First-principles data

DFT-r2SCAN predicts that an O atom (bonded to 3 Ga; 3.48 Å from the defect) at an O vacancy holding two H (charge +2; as one H on metal and a hydroxyl; the missing O was bonded to 2 Ga and 1 Zn; nearest metals Zn at 1.7 Å, Ga at 1.8 Å, Ga at 3.1 Å, Ga at 3.3 Å and Ga at 3.3 Å) in amorphous Ga-Zn oxide (Ga:Zn = 2:1) (remark: not checked against measurements; a learned potential made the glass; includes a lasting rearrangement of the glass; without the cell's charged background, about 0.2 eV higher per unit of positive charge; with the core hole its sign may differ) has an initial-state O 1s binding-energy shift (relative to its element's mean in the defect-free film) of 0.92 eV and an initial-state O 1s binding-energy shift (relative to the same atom without the defect) of 0.11 eV. DFT-r2SCAN gives an O atom (bonded to 3 Ga; to 4 Ga without the defect; 2.88 Å from the defect) at an O vacancy with one H 3.9 Å away (charge -1; as H on metal; the missing O was bonded to 2 Ga and 2 Zn; the metals nearest to the vacant site are Ga at 1.4 Å, Ga at 1.7 Å, Ga at 2.1 Å, Ga at 3.0 Å and Ga at 3.6 Å) in amorphous Ga-Zn mixed oxide with a molar Ga-to-Zn ratio of 5:1 (remark: not checked against measurements; a learned potential made the glass; metals trap two of the electrons; without the cell's charged background, about 0.2 eV higher per unit of positive charge; with the core hole its sign may differ) an initial-state O 1s binding-energy shift (relative to its element's mean in the defect-free film) of -0.29 eV and an initial-state O 1s binding-energy shift (relative to the same atom without the defect) of -0.11 eV. DFT-r2SCAN gives an O vacancy holding one H (charge -1; with two electrons trapped on metals) in amorphous In-Ga mixed oxide with a molar In-to-Ga ratio of 1:1 (remark: not checked against measurements; a learned potential made the glass; without the cell's charged background, about 0.2 eV higher per unit of positive charge; with the core hole its sign may differ; some sites may ionize in a larger cell; some sites aren't minima in HSE06; some sites include a lasting rearrangement of the glass; most sites are probably less stable than at charge +1) an initial-state O 1s binding-energy shift (averaged over the O within 4 Å of the defect, relative to the same atoms without it, mean over 33 sites) of -0.06 eV, an initial-state O 1s binding-energy shift (averaged over the O within 4 Å of the defect, relative to the same atoms without it, lowest of 33 sites) of -0.21 eV and an initial-state O 1s binding-energy shift (averaged over the O within 4 Å of the defect, relative to the same atoms without it, highest of 33 sites) of 0.21 eV. DFT-r2SCAN predicts that an O atom (bonded to 1 In and 2 Ga; to 2 In and 2 Ga without the defect; 2.77 Å from the defect) at interstitial H (charge -1; as a hydroxyl; nearest metals Ga at 2.3 Å, Ga at 2.3 Å, Ga at 2.7 Å, In at 2.8 Å and In at 2.9 Å) in amorphous 2:3:1 indium-gallium-zinc oxide (remark: not checked against measurements; a learned potential made the glass; metals trap two of the electrons, and in HSE06 such forms are almost never as stable as charge +1; without the cell's charged background, about 0.2 eV higher per unit of positive charge; with the core hole its sign may differ) has an initial-state O 1s binding-energy shift (relative to its element's mean in the defect-free film) of 0.47 eV and an initial-state O 1s binding-energy shift (relative to the same atom without the defect) of 0.00 eV. DFT-r2SCAN gives an O atom (bonded to 1 In and 2 Ga; 2.80 Å from the defect) at an O vacancy holding one H (charge +1; as H on metal; the missing O was bonded to 3 In and 1 Ga; nearest metals Ga at 1.8 Å, In at 2.2 Å, In at 2.3 Å, In at 2.8 Å and Ga at 3.4 Å) in amorphous In-Ga mixed oxide with a molar In-to-Ga ratio of 3:1 (remark: not checked against measurements; a learned potential made the glass; without the cell's charged background, about 0.2 eV higher per unit of positive charge; with the core hole its sign may differ) an initial-state O 1s binding-energy shift (relative to its element's mean in the defect-free film) of -0.21 eV and an initial-state O 1s binding-energy shift (relative to the same atom without the defect) of 0.07 eV. DFT-r2SCAN predicts that an O atom (bonded to 4 In; 2.72 Å from the defect) at an O vacancy (charge 0; the missing O was bonded to 4 In; nearest metals In at 1.8 Å, In at 1.9 Å, In at 2.2 Å, In at 2.9 Å and In at 3.5 Å) in amorphous-phase In2O3 (remark: not checked against measurements; a learned potential made the glass; it may ionize in a larger cell; with the core hole its sign may differ) has an initial-state O 1s binding-energy shift (relative to its element's mean in the defect-free film) of 0.36 eV and an initial-state O 1s binding-energy shift (relative to the same atom without the defect) of 0.21 eV. DFT-r2SCAN gives an O atom (bonded to 4 Zn; 3.42 Å from the defect) at an O vacancy holding one H (charge -1; as H on metal; the missing O was bonded to 4 Zn; nearest metals Zn at 1.6 Å, Zn at 1.8 Å, Zn at 2.1 Å, Zn at 2.3 Å and Zn at 3.1 Å) in amorphous Ga-Zn mixed oxide with a molar Ga-to-Zn ratio of 1:5 (remark: not checked against measurements; a learned potential made the glass; it may ionize in a larger cell; metals trap two of the electrons, and in HSE06 such forms are almost never as stable as charge +1; without the cell's charged background, about 0.2 eV higher per unit of positive charge; with the core hole its sign may differ) an initial-state O 1s binding-energy shift (relative to its element's mean in the defect-free film) of -0.61 eV and an initial-state O 1s binding-energy shift (relative to the same atom without the defect) of -0.05 eV. DFT-r2SCAN predicts that an O atom (bonded to 4 Zn; 2.66 Å from the defect) at an O vacancy holding one H (charge -1; as H on metal; the missing O was bonded to 1 In and 2 Zn; nearest metals Zn at 1.7 Å, In at 1.9 Å, Zn at 2.0 Å, Zn at 3.1 Å and Zn at 3.4 Å) in amorphous In-Zn mixed oxide with a molar In-to-Zn ratio of 1:1 (remark: not checked against measurements; a learned potential made the glass; it may ionize in a larger cell; metals trap two of the electrons, and in HSE06 such forms are almost never as stable as charge +1; without the cell's charged background, about 0.2 eV higher per unit of positive charge; with the core hole its sign may differ) has an initial-state O 1s binding-energy shift (relative to its element's mean in the defect-free film) of -0.10 eV and an initial-state O 1s binding-energy shift (relative to the same atom without the defect) of -0.09 eV. DFT-r2SCAN gives an O atom (bonded to 3 In and 1 Zn; 2.47 Å from the defect) at an O vacancy holding one H (charge +1; as H on metal; the missing O was bonded to 3 In and 1 Zn; nearest metals Zn at 1.9 Å, In at 2.1 Å, In at 2.2 Å, In at 2.8 Å and Zn at 3.0 Å) in amorphous 5:1:3 indium-gallium-zinc oxide (remark: not checked against measurements; a learned potential made the glass; without the cell's charged background, about 0.2 eV higher per unit of positive charge; with the core hole its sign may differ) an initial-state O 1s binding-energy shift (relative to its element's mean in the defect-free film) of -0.10 eV and an initial-state O 1s binding-energy shift (relative to the same atom without the defect) of 0.18 eV. DFT-r2SCAN gives an O atom (bonded to 1 In, 1 Ga and 1 Zn; 3.75 Å from the defect) at interstitial H (charge -1; as a hydroxyl; nearest metals Zn at 2.2 Å, Ga at 2.2 Å, In at 2.7 Å, Zn at 2.8 Å and Ga at 3.1 Å) in amorphous In-Ga-Zn oxide (In:Ga:Zn = 1:2:1) (remark: not checked against measurements; a learned potential made the glass; metals trap two of the electrons, and in HSE06 such forms are almost never as stable as charge +1; without the cell's charged background, about 0.2 eV higher per unit of positive charge; with the core hole its sign may differ) an initial-state O 1s binding-energy shift (relative to its element's mean in the defect-free film) of 0.01 eV and an initial-state O 1s binding-energy shift (relative to the same atom without the defect) of 0.03 eV. DFT-r2SCAN predicts that an O atom (bonded to 1 Ga and 2 Zn; 3.50 Å from the defect) at an O vacancy (charge 0; the missing O was bonded to 2 Ga and 1 Zn; nearest metals Ga at 1.5 Å, Ga at 1.6 Å, Zn at 1.9 Å, Ga at 3.5 Å and Zn at 3.5 Å) in amorphous 1:3:2 indium-gallium-zinc oxide (remark: not checked against measurements; a learned potential made the glass; with the core hole its sign may differ) has an initial-state O 1s binding-energy shift (relative to its element's mean in the defect-free film) of -0.39 eV and an initial-state O 1s binding-energy shift (relative to the same atom without the defect) of -0.01 eV. DFT-r2SCAN predicts that an O atom (bonded to 3 In; 2.80 Å from the defect) at an O vacancy with one H 2.7 Å away (charge -1; as H on metal; the missing O was bonded to 4 In; the metals nearest to the vacant site are In at 1.9 Å, In at 2.3 Å, In at 2.6 Å, In at 2.7 Å and In at 2.8 Å) in amorphous 3:1:1 indium-gallium-zinc oxide (remark: not checked against measurements; a learned potential made the glass; it may ionize in a larger cell; metals trap two of the electrons, and in HSE06 such forms are almost never as stable as charge +1; without the cell's charged background, about 0.2 eV higher per unit of positive charge; with the core hole its sign may differ) has an initial-state O 1s binding-energy shift (relative to its element's mean in the defect-free film) of -0.76 eV and an initial-state O 1s binding-energy shift (relative to the same atom without the defect) of 0.16 eV.